Computed values

When Ba3CaLa2Cu6O13 in Cm is calculated with r2SCAN meta-GGA, the ∂Eg/∂p is -13.8 meV/GPa, the computed change in band gap per unit volumetric strain is 1.33 eV, the computed logarithmic volume derivative of the minimum direct bandgap is 6.74 eV, the slope of ln(magnetic moment) vs. ln(volume) is 1.34 and the B is 97.0 GPa.
When CdSO4 in Cmcm is calculated with r2SCAN meta-GGA, the ∂Eg/∂p is 73.2 meV/GPa, the computed change in band gap per unit volumetric strain is -4.25 eV, the computed logarithmic volume derivative of the minimum direct bandgap is -5.76 eV and the B is 58.0 GPa.